Simulation summary

r2SCAN+rVV10//rev-vdW-DF2 gives the reaction HfH(cyclo[CCHCHCHCH])(NH)Cl* → Hf(cyclo[CCHCHCHCH])(NH)Cl* + H* on Hf/N-terminated HfN(100) (remark: this method puts whole depositions too far uphill) a reaction energy relative to isolated adsorbed species, without coadsorbate interactions of 0.30 eV.
DFT-HSE06 predicts that a phosphorus–manganese defect pair (P_N–Mn_Ga) in alpha-gallium mononitride (charge +2, spin 1, about C3v symmetry, nucleus: Ga with 3 N at 1.92 Å and 1 P at 2.27 Å, 3.7 Å from the atom with the most spin, mean of 3 alike) has a nuclear quadrupole coupling constant (NQCC) of gallium-69 of 21.5 MHz, a nuclear quadrupole coupling asymmetry η of 0.15, a site spin magnetisation (Voronoi-cell integration) of 0.006 electrons, an integrated s spin density inside the atomic PAW sphere of 0.001 electrons and a p-orbital spin population in the atom's PAW sphere of 0.005 electrons.
DFT-HSE06 predicts that zinc-site ruthenium in ordered Mg₀.₅Zn₀.₅O (Pmc2₁, No. 26) (alloy with an ordered atomic arrangement) has a nearest-neighbor Ru-O distance (charge state +3) of 1.78 Å, a ruthenium displacement from the lattice site in the +3 charge state of 0.32 Å, a nearest-neighbor Ru-O distance (charge state +2) of 1.87 Å, a ruthenium displacement from the lattice site in the +2 charge state of 0.33 Å, a nearest-neighbor Ru-O distance (charge state +1) of 1.99 Å and a ruthenium displacement from the lattice site in the +1 charge state of 0.37 Å.
PBEsol (partly with r2SCAN force constants) + T-matrix and Boltzmann transport predicts that a nickel interstitial defect in bixbyite diindium trioxide (charge state +4, free-carrier scattering neglected, defect concentration 1 × 10²⁰ cm⁻³) (remark: the same calculation in r2SCAN missed its lab check on dopants that give free carriers; the defect's scattering is probably a little low) has a lattice contribution to thermal conductivity at room temperature including boundary scattering with L_b = 20 nm of 2.59 W/m-K, a lattice contribution to thermal conductivity at room temperature including boundary scattering with L_b = 100 nm of 3.61 W/m-K and a lattice contribution to thermal conductivity at room temperature including boundary scattering with L_b = 1000 nm of 5.51 W/m-K.
LAK on r2SCAN geometries gives a Ga atom (bonded to 4 O; 3.04 Å from the defect) at interstitial H (charge +1; as a hydroxyl; nearest metals Ga at 2.4 Å, Ga at 2.5 Å, Zn at 2.8 Å, Zn at 2.8 Å and Ga at 3.0 Å) in amorphous ternary oxide containing gallium and zinc in a mole ratio of 1 to 1 (remark: such values missed their lab check; a learned potential made the glass) a gallium-71 quadrupolar coupling C_Q of 12.3 MHz.
DFT-HSE06 predicts that aluminum-site lead in ordered Ga₀.₇₅Al₀.₂₅P (P-43m, No. 215) (alloy with an ordered atomic arrangement) (remark: a charge may not be stable; this method missed its lab check) has a lowest thermodynamically stable charge state of -1 e.
LDA on PBEsol geometries gives randomly distributed Hf_Ru substitutional defects in elemental ruthenium (Ru) (P6₃/mmc, No. 194) (12.0 defects per 100 lattice sites) a density of states at the Fermi level of 0.85 states/(eV atom).
DFT-HSE06 gives aluminum-site tantalum in α-aluminum(III) oxide (R-3c, No. 167) (spin state with total moment 1 μB for defect charge -3 and 0 μB for defect charge -4, metastable form of the defect at charge -4) (remark: one charge is never the lowest (negative U); such values missed their lab check) a Franck–Condon energy E_FC in final charge state -3, from the ground-state geometry of initial charge state -4 of 1.24 eV, a S (q = -3, from the q = -4 geometry) of 25, an effective phonon frequency ħΩ for charge state -3 in the -3/-4 configuration coordinate diagram of 40 meV, a Franck–Condon energy E_FC in final charge state -4, from the ground-state geometry of initial charge state -3 of 1.17 eV, a S (q = -4, from the q = -3 geometry) of 24 and an effective phonon frequency ħΩ for charge state -4 in the -3/-4 configuration coordinate diagram of 39 meV.
PBE0-D3(BJ)//ωB97X-D3(BJ) predicts that the gas-phase dissociative ionization e⁻ + Mo(CO)₅(py) → Mo(CO)₅ + pyridine⁺ + 2 e⁻ (py: pyridine) (remark: not checked against measurements) has a thermochemical threshold at 0 K of 10.35 eV.
DFT-PBEsol predicts that Be,O-codoped wurtzite Al₀.₇₅Sc₀.₂₅N with 8.33% of the cation sites occupied by Be and 8.33% of the anion sites by O (no applied stress, one quasirandom Al₃₂Sc₁₂Be₄N₄₄O₄ supercell, single-domain homogeneous reversal by way of the h-BN-type structure) (remark: the same calculation in r2SCAN+rVV10 missed its lab check; real films switch at far lower fields) has an ideal coercive field from the steepest point of the switching energy profile, forward of 12.3 MV/cm and a backward intrinsic coercive field (maximum-slope estimate from the switching path) of 11.8 MV/cm.
HSE06 ΔSCF on r2SCAN geometries predicts that a chlorine–arsenic defect pair (Cl_C–As_Si) in 4H-carborundum (4H polytype, charge +2, on the Si site with 4 C at 1.89 to 1.90 Å and the C site with 4 Si at 1.89 Å, atom: Cl with 3 Si at 2.23 to 2.28 Å and 1 As at 2.76 Å, part of the defect) (remark: such values missed their lab check, which had only other elements) has a Cl 2p core-level shift with respect to Cl_C in the +3 charge state of -0.89 eV.
DFT-r2SCAN predicts that a hydrogen–carbon defect pair (Hᵢ–C_As) in cubic aluminium arsenide (charge 0, C3v symmetry, local vibrational mode: the highest of 9, mainly a stretch of C-H) has a deuterium isotopic shift Δν in the harmonic approximation (D substituted for the defect H) of -721.4 cm-1, a harmonic H/D frequency ratio with the defect's H replaced by D of 1.366 and a harmonic isotope shift ν(¹³C) − ν(¹²C) for substitution of the defect C atom of -7.2 cm-1.
HSE06 (partly with r2SCAN force constants) + T-matrix and Boltzmann transport gives a gold interstitial defect in zinc blende Ge₀.₅Si₀.₅ (ordered model, q = +1, n_def = 1×10²⁰ cm⁻³, without phonon-carrier scattering) (remark: the same calculation in r2SCAN missed its lab check on dopants that give free carriers; may not be converged in the phonon mesh; the real, disordered material conducts heat much less well; rough, as an atom is too loosely held to be harmonic) a LTC at room temperature with the defect modelled as massless and altering only the interatomic force constants of 57.2 W/m-K.
r2SCAN+rVV10 predicts that mode I cleavage on (0001) in hafnium(IV) selenide (HfSe₂) (P-3m1, No. 164) (1T polytype, split across a 3.10 Å interplanar gap, selenium exposed on both sides) has a rigid-body separation energy E_sep at a crack opening of 0.15 Å of 0.006 J m-2, a rigid-body separation energy E_sep at a crack opening of 0.3 Å of 0.020 J m-2, a rigid-body separation energy E_sep at a crack opening of 0.45 Å of 0.040 J m-2, a rigid-body separation energy E_sep at a crack opening of 0.6 Å of 0.061 J m-2, a rigid-body separation energy E_sep at a crack opening of 0.64 Å of 0.067 J m-2 and a rigid-body separation energy E_sep at a crack opening of 0.8 Å of 0.090 J m-2.
DFT-r2SCAN gives an extra Au atom in amorphous Si2N2O (charge +1, mean over cells' lowest sites) (remark: a learned potential made the glass) a Bader charge of Au of 0.32 e and a M_tot of 0.0 μ_B.
r2SCAN + T-matrix and Boltzmann transport predicts that Mo on Si's site in diamond cubic Si (Fd-3m) (charge -1, 1 unpaired electron, no free-carrier scattering, 1e20 defects/cm³) (remark: this method missed its lab check on dopants that give free carriers; leaves out scattering by the defect's spin or reorientation; sensitive to a small gap between the defect's levels) has a mean phonon-defect scattering rate τ⁻¹ at 1 THz from the force-constant perturbation V_K alone of 0.13 ns⁻¹, a mean phonon-defect scattering rate τ⁻¹ at 1.5 THz from the force-constant perturbation V_K alone of 0.66 ns⁻¹, a mean phonon-defect scattering rate τ⁻¹ at 2 THz from the force-constant perturbation V_K alone of 2.1 ns⁻¹, a mean phonon-defect scattering rate τ⁻¹ at 3 THz from the force-constant perturbation V_K alone of 24 ns⁻¹, a mean phonon-defect scattering rate τ⁻¹ at 4 THz from the force-constant perturbation V_K alone of 150 ns⁻¹ and a mean phonon-defect scattering rate τ⁻¹ at 6 THz from the force-constant perturbation V_K alone of 99 ns⁻¹.